DFT results

DFT-r2SCAN gives LaIr3Ge2 (space group P6/mmm) a shear modulus G of 102 GPa and a Young's modulus of elasticity of 261 GPa.
r²SCAN+U predicts that MgV₄O₁₀ (space group P-1) has a shear modulus G of 51 GPa and a Young's modulus of elasticity of 125 GPa.